Computed values

At the r2SCAN level, Cu4Sc2Zn5 (space group Fmmm, no. 69) shows a states at the Fermi level of 0.36 per eV per atom. According to r2SCAN, InLaPd2 (space group Pmma, no. 51) has an absorption of a small sphere in water (400 to 700 nm) of 18 μm²/μm³ and an absorption of a small sphere in water (700 to 1350 nm) of 6.1 μm²/μm³. At the r2SCAN level, ErRh2Si2 (space group I4/mmm) shows a formation energy of -1.20 eV per atom. At the r2SCAN+rVV10 level, Br6F2Os (space group P21/c, no. 14) shows a sizes of spin moments (with spin-orbit coupling, Os) of 0.87 μB and a sizes of spin moments (with spin-orbit coupling, F) of 0.16 μB.